Within PBEsol, interstitial N diffusion along the Σ3 (112)[11̄0] symmetric tilt boundary of CsCl-type RuAl (remark: not checked against measurements) is found to have a segregation energy from the same defect in bulk RuAl (negative if bound) of -1.06 eV.